Computed values

## isolated slab of 10 cation layers cut parallel to the (010) plane of β-Ga2O3 (space group C2/m), planes indexed using lattice constants 12.2, 3.0, 5.8 Å, after adsorption of 7 HF on each face of the 69 Å² cell
r2SCAN+rVV10 results
remark: not checked against measurements
interlayer spacing between cation layers 1 and 2 (numbered from the surface, averaged over both faces): 1.654 angstrom
interlayer spacing between cation layers 2 and 3 (numbered from the surface, averaged over both faces): 1.454 angstrom
interlayer spacing between cation layers 3 and 4 (numbered from the surface, averaged over both faces): 1.565 angstrom
interlayer spacing between cation layers 4 and 5 (numbered from the surface, averaged over both faces): 1.488 angstrom
interlayer spacing between cation layers 5 and 6 (numbered from the surface, averaged over both faces): 1.547 angstrom

## B2 Mg0.5Hg0.5
r2SCAN + Boltzmann transport with electron-phonon scattering results
remark: this method missed its lab check; the phonons aren't converged
ρph(295 K): 6.74 uOhm cm
electron mean free path λ at 295 K, from the ρλ product and the phonon-limited resistivity: 12.0 nm

## antipolar orthorhombic (Pbca) Hf0.5Zr0.5O2 with N on 9.38% of the anion sites and compensating vacancies on 4.69% of the O sites, stress-free, one quasi-random Hf16Zr16O55N6 cell
r2SCAN+rVV10 results
crystal volume per cation-sublattice site: 33.51 Å3

## suspended 5-cation-layer-thick TiO2 membrane cut parallel to the (001) plane of anatase (I41/amd), before adsorption
r2SCAN+rVV10 results
remark: not checked against measurements; the k-mesh can miss a band edge
average bulk-based EA of the two surfaces: 4.68 eV

## amorphous HfO2 surface with an OH density of 6.7 nm⁻², reaction [C5H7O2]* + Hf(NEtMe)4 → NEtMe* + [C5H7O2]Hf(NEtMe)3* (Hf(NEtMe)4 = tetrakis(ethylmethylamido)hafnium) at a full inhibitor layer of acetylacetone (enol) (bound by Hacac + OH* → C5H7O2* + H2O; 3.3 per nm²), less one molecule per cell,, 1.19 nm² surface unit cell
optB88-vdW//r2SCAN+rVV10 results
remark: not checked against measurements; one patch of a glass that a learned potential made; other bonds change too
reaction energy before product desorption, relative to the separated reactants: -0.31 eV

## the aqueous cleavage of the Al-O bond of [Al(OH)3-OSi(OH)3]⁻ (a cluster model of a silicate of Al) by HCl, 3 further explicit waters, etchant at 1 mol/L, its parts already together, a path on which the metal first binds the new group
LC-ωPBE-D3(BJ)/SMD//B3LYP-D4 results
remark: this method missed its lab check; the change with temperature is unreliable; the metal has fewer neighbors than in many solids, so may react far more easily than its film; the metal may hold too few waters; ωB97M-V's barriers on metals are below measured ones; forms with a further bridge, which can be much lower, were left out
base-10 logarithm of the per-bond Eyring rate in s⁻¹ at 80 °C and a pre-associated etchant concentration of 1 mol L⁻¹: 5.3

## h-boron nitride [P6_3/mmc], Mg_B defect, μi = μi(pure element) for every species
rev-vdW-DF2 with HSE06 band edges results
remark: not converged with the cell's size; not checked against measurements
ΔHf (EF = E_VBM + Eg/2): 5.01 eV
q minimizing the formation energy E_f(q) at EF = Eg/2 above the VBM: -1 e

## pristine Mo(110), surface Mo atom (bonded to 10 Mo, and to 2 C and Ru of the adsorbate; 0.1 Å below the adsorbate-free surface's top heavy atom) beside intact adsorbed tricarbonyl(2,3-dimethylbutadiene)ruthenium, at a coverage of 0.89/nm²
r2SCAN on r2SCAN+rVV10 geometries results
remark: at best metastable, as a reacted form is lower
Q_Bader of Mo (ground state): 0.33 e
Bader charge on Mo in the core-hole state, including the charge of the hole: -0.14 e

## I_Mo in Mo3Si(110) (Si-terminated, site depth 0.6 Å), I does not stay on-site when relaxed
BEEF-vdW on rescaled rev-vdW-DF2 geometries results
remark: the same calculation in rev-vdW-DF2 missed its lab check on pure metals; metastable, as the impurity lies lower away from the site
I_Mo defect formation energy with chemical potentials fixed by gas-phase HI minus ½ H2 for I and the elemental solid for Mo: 1.08 eV
segregation energy relative to the equivalent site 4.1 Å below the surface (negative if this site is favored): -4.22 eV

## Al(dmap) adsorbed on Al-terminated θ-CuAl2(001) precovered with 2.7 dmap per nm², 1.83 nm² cell, dmap: 1-dimethylamino-2-propoxide
r2SCAN+rVV10//rev-vdW-DF2 results
remark: the same calculation in rev-vdW-DF2 missed its lab check on clean surfaces; the surface itself rearranges; the search may have missed a lower arrangement of the layer; the clean surface's cell may differ in width; it binds differently on the clean surface
adsorption energy relative to that on the clean surface (positive = destabilized): 2.43 eV

## reactant complex of the gas-phase reaction Hf(CH3O)3Cp + Si(OH)2(OSiH3)2 → Hf(OSi(OH)(OSiH3)2)(CH3O)3 + CpH, singlet; second reactant: a molecular model of a geminal silanol; surface modeled: silica
PBE0-D3(BJ)//ωB97X-D3(BJ) results
remark: not checked against measurements
relative enthalpy at 298 K (vs. separated reactants): -59.2 kJ mol⁻¹

## the gas-phase ion-pair formation e⁻ + SiBr(NMe2)3 → Si(NMe2)3⁺ + Br⁻ + e⁻
r2SCAN-D4//ωB97X-D3(BJ) results
remark: not checked against measurements
thermodynamic energy threshold E_thr at 0 K: 5.94 eV

## dehydrated a-SiO2 surface carrying free OH groups (1.4 per nm²) alongside strained, exposed Si atoms, O atom (bonded to C, and to Si of the surface) of intact adsorbed EtCOOH, at a coverage of 0.69/nm²
r2SCAN ΔSCF on r2SCAN+rVV10 geometries results
remark: not checked against measurements; one small patch, and a learned potential made the glass; the surface is metastable, as it has a lower form; at best metastable, as a reacted form is lower
core-level O 1s binding-energy shift (relative to O bonded to C in gaseous EtCOOH): 1.67 eV
initial-state part of the O 1s shift (relative to O bonded to C in gaseous EtCOOH): 2.63 eV
final-state (screening) part of the O 1s shift (relative to O bonded to C in gaseous EtCOOH): -0.96 eV

## pristine Co(0001), surface Co atom (bonded to 9 Co, and to Cl of the adsorbate; 0.1 Å above the adsorbate-free surface's top heavy atom; one of 3 alike) beside reacted SiMe3Cl (split into C2H6Si (on Co), CH3 (on Co) and Cl (on Co)), at a coverage of 1.19/nm²
r2SCAN ΔSCF on r2SCAN+rVV10 geometries results
remark: its lab check passed, but had no case like this; other products may be lower; about the mean of a spin-split line
Co 2p3/2 CLS relative to the substrate component: -0.10 eV
Co 2p3/2 CLS in the initial-state approximation, relative to the substrate peak: -0.14 eV
core-hole screening contribution to the Co 2p3/2 BE shift relative to the substrate signal: 0.04 eV

## clean CoSi2(111) with the surface stacking sequence Si/Co/Si, surface Si atom (bonded to 3 Co and 2 Si, and to Cl and W of the adsorbate; 0.1 Å above the adsorbate-free surface's top heavy atom) beside reacted WCl5 (split into Cl2W (on Co and Si), 2 × Cl (on Si) and Cl (on Co and Si)), at a coverage of 0.91/nm²
r2SCAN+rVV10 results
remark: other products may be lower
shortest Si–Co bond length: 2.17 angstrom
length of the longest silicon–cobalt bond: 2.34 angstrom
shortest Si-Si bond distance: 2.56 angstrom
maximum bond distance r_max(Si–Si): 2.57 angstrom
surface–adsorbate Si–Cl bond length: 2.20 angstrom
surface–adsorbate Si–W bond length: 2.51 angstrom

## Si-doped monoclinic HfO2 (P21/c) with 6.25% of cation sites doped and uncompensated O vacancies on 1.56% of O sites, stress-free, Hf30Si2O63 SQS supercell, one configuration
LDA results
remark: not checked against measurements
shortest pseudocubic lattice parameter: 5.049 angstrom
intermediate pseudo-cubic cell parameter: 5.060 angstrom
largest pseudocubic lattice parameter: 5.254 angstrom

## B migration at Ru(0001) (toward the bulk), B areal density 1.7 nm⁻², from the energetically preferred site in the top 2.15 Å to that 2.15–4.3 Å below the surface
rev-vdW-DF2 + harmonic transition-state theory results
remark: not checked against measurements
log₁₀(k/s⁻¹) at 200 °C: -15.0
log₁₀(k/s⁻¹) at 300 °C: -10.2
log₁₀(k/s⁻¹) at 400 °C: -6.8

## orthorhombic disilicon dinitride oxide [Cmc2_1], N_O-H_i complex, charge 0, Cs symmetry, local vibrational mode: the 2nd highest of 2, a bend or wag of H across its bond to N
PBEsol at r2SCAN's lattice results
remark: may lie within the host's longitudinal optical band
harm. freq.: 1192 cm^-1

## oxygen vacancy (V_O) close to the interface between amorphous SiO2 and amorphous InGaZnO4, at a depth of 4.3 Å in amorphous SiO2 from interface 2, 2-fold coordinated by Si
HISS results
remark: one site in one model; shallow levels aren't counted; includes a wider rearrangement of the stack
equilibrium charge state over the entire bandgap of amorphous InGaZnO4: 2 e

## conversion of Mo(NH)Br2* and H* to Mo(NH)Br* and HBr* on the mixed Mo–N termination of β-Mo2N(001)
harmonic transition-state theory on optB88-vdW//rev-vdW-DF2 results
remark: the same calculation in rev-vdW-DF2 missed its lab check on barriers; close to its periodic image, so may depend on the cell's size; probably too high; no saddle, and the path may rise further
log10 of the site-normalized forward rate constant in s⁻¹ at unit coverages, 200 °C: -8.0
log10 of the site-normalized forward rate constant in s⁻¹ at unit coverages, 300 °C: -4.0
log10 of the site-normalized forward rate constant in s⁻¹ at unit coverages, 400 °C: -1.2
log₁₀(k_−1/s⁻¹), reverse step, per site with θ = 1 for each reacting adsorbate, T = 300 °C: 8.5

## gas-phase reaction SeMe(NiPr2) → SeMe + NiPr2
a collision-limit estimate on PBE0-D3(BJ) results
remark: not checked against measurements
log10 of the upper limit to the high-pressure-limit rate constant (s⁻¹) at 200 °C: -1.3
log10 of the upper limit to the high-pressure-limit rate constant (s⁻¹) at 300 °C: 2.3
log10 of the upper limit to the high-pressure-limit rate constant (s⁻¹) at 400 °C: 4.8

## (0001) surface of β-Si3N4 bearing 6.0 NH2 and 6.0 NH per square nanometer, band of the rock of NH2 bonded to Hf and Si (mixed with the twist of NH2 bonded to Hf and Si; one mode per cell) at the reacting site before the step N-HfCl3* + NH3 → N-HfCl2(NH2)* + HCl (earlier: HfCl4 binds at N-H and loses Cl as HCl), 1.5 nm² supercell
PBEsol results
remark: such values missed their lab check in r2SCAN+rVV10; less sure, as it couples to atoms that were held
harm. freq.: 826 cm^-1

## OH-terminated amorphous Al2O3 (7.2 OH nm⁻²), N atom (bonded to H, N and C; donating an H bond to O) of intact adsorbed benzotriazole, at a coverage of 0.90/nm²
PBEsol ΔSCF on r2SCAN+rVV10 geometries results
remark: its lab check passed, but had no case like this; one small patch, and a learned potential made the glass; the surface is metastable, as it has a lower form
N 1s core ionization energy (relative to the vacuum level of the surface with no adsorbate, calibrated using one experimental peak): 406.35 eV

## a-InGaZnO4 obtained at a quenching rate of 3 K ps⁻¹, Zn atom (neighbours O at 1.93, 1.94 and 1.97 Å; H at 1.69 Å; nearest metal Zn at 2.79 Å; 1.69 Å from the defect) at an O vacancy holding one H (charge +1; as H on metal; the missing O was bonded to 1 In, 1 Ga and 1 Zn; nearest metals In at 1.7 Å, Ga at 2.1 Å, Zn at 2.2 Å, Zn at 2.8 Å and Ga at 3.0 Å)
r2SCAN results
remark: such values missed their lab check; a learned potential made the glass; the sign means little, as η is near 1
C_Q(⁶⁷Zn): -9.8 MHz
EFG asymmetry parameter η: 0.95

## gaseous AlF2
ωB97M-V//PBE0-D3(BJ) results
electronic ground-state spin multiplicity: 2

## free pair of neutral chromium and xenon atoms, most stable electronic state found, plus sign indicates excess positive charge on the Xe side
scalar-relativistic r2SCAN results
dipole moment at R = 0.3 Å: 2.05 D
dipole moment at R = 0.35 Å: 0.52 D
dipole moment at R = 0.4 Å: -0.89 D
dipole moment at R = 0.45 Å: -2.15 D
dipole moment at R = 0.5 Å: -1.95 D
dipole moment at R = 0.6 Å: -2.25 D

## Si(100)-(2×1), with one H on each dimer atom, Al atom (in C5H13AlO; bonded to O and 2 C, and to Si of the surface) of reacted AlMe2(OiPr) (inserted into a surface Si-Si bond), coverage 0.85 per nm²
HSE06 ΔSCF on r2SCAN+rVV10 geometries results
remark: not checked against measurements; other products may be lower
Al 2p3/2 core-level binding energy shift ΔEB referenced to Al bonded to O and 2 C in the free Al(CH3)2(OiPr) molecule: -2.09 eV

## isolated Mo adatom on the clean, Ti-terminated TiN(111) surface
rev-vdW-DF2 results
remark: the program warned about an electronic state
nearest-neighbor Ti distance at the lowest-energy site: 2.47 angstrom
height h at the preferred adsorption site, above the top atom of the clean surface: 1.85 angstrom
Bader charge at the lowest-energy site: -0.78 e
adatom local spin magnetic moment, magnitude, by Hirshfeld analysis at the energetically most favorable site: 0.26 μ_B

## aqueous cleavage of the Si-O bond of Si(OH)-O at a corner of the prism Si6O9, on the edge between its two triangles, whose other corners bear H (a cluster model of SiO2) by F⁻, associative attack at 1 molar etchant, with 3 more water molecules included explicitly
ωB97M-V/SMD//B3LYP-D4 results
remark: this method missed its lab check; the change with temperature is unreliable
effective activation Gibbs energy at 80 °C (maximum rise above the lowest preceding minimum, reactants included): 71.1 kJ mol⁻¹
per-bond log10 TST rate (rate in s⁻¹) for 1 M etchant at T = 80 °C: 2.3

## SiO2 on a Si(111) substrate (model #2), Si dangling bond (backed by three Si, a centre of the Pb family) near the interface, 1.1 Å deep in the Si from interface 2, EF = Ev(Si), H2-molecule reservoir
HSE06 results
remark: one site in one model; not checked against measurements
formation energy relative to the H-passivated site (q = +1): 1.04 eV
formation energy relative to the H-passivated site (q = 0): 1.18 eV
formation energy relative to the H-passivated site (q = -1): 2.17 eV

## GaF3(01-12) at its fivefold site, reaction GaCl2* + F* + HCl(g) → GaCl3* + HF(g) at a top Ga atom (originally bonded to 5 F), surface unit cell of 2.01 nm²
rev-vdW-DF2//r2SCAN+rVV10 results
remark: not checked against measurements; a state may be metastable
reaction energy of the ligand's uptake: 0.43 eV

## MgO(111) pre-hydroxylated to 13.1 bridging OH/nm², with 1.1 OH/nm² subsequently displaced by Cl, surface unit cell of 0.92 nm²
HSE06//r2SCAN+rVV10 results
Ev of the slab's upper half relative to E_vac: -5.47 eV
CBM of the slab's upper half vs. vacuum: -0.77 eV